Computed values

Formula & Symmetry & Method & Formation energy per atom [eV atom⁻¹] \\
\hline
UOs$_2$Zn$_{20}$ intermetallic & Fd-3m & r2SCAN & -0.12 \\
Sr4MgFe3O12 & Im-3m & r²SCAN+U & -2.29 \\
VCoNiZn intermetallic & P4mm & r2SCAN & -0.15 \\
BaSc2Bi2S & P4/mmm & r²SCAN+rVV10 & -1.38 \\